Calculated properties

Formula  Case  Theory  Remark  Result
interstitial H near the HfO2/Ga-terminated GaAs(001) interface  5.4 Å into the GaAs from interface 2, the lower cation-terminated (001) face of GaAs against HfO2, bonded to 1 As + 1 Ga at charge +1, bonded to 1 Ga at charge -1  HSE06  one site in one model  net spin moment (charge state 0) 1 μB; length of the H atom's shortest bond, to Ga (charge state 0) 1.675 Å; intrinsic atomic orbital (IAO) charge of the H atom (charge state 0) -0.07 e; largest Hirshfeld spin of one atom, on As (charge state 0) 0.34 μB
V_O near the Al2O3/Si(001) interface  2.8 Å into the amorphous Al2O3 from interface 1, the upper (001) face of Si against Al2O3, total charge +1, reaction: H in the O vacancy → the vacancy + H on a nearby anion  HISS + transition-state theory with a kT/h prefactor  one path at one site in one model; not checked against measurements  log10 of the zero-point-corrected forward rate per second (at 125 °C) -30.8; log10 of the zero-point-corrected forward rate per second (at 400 °C) -12.7; log10 of the zero-point-corrected reverse rate per second (at 125 °C) 4.0; log10 of the zero-point-corrected reverse rate per second (at 400 °C) 7.9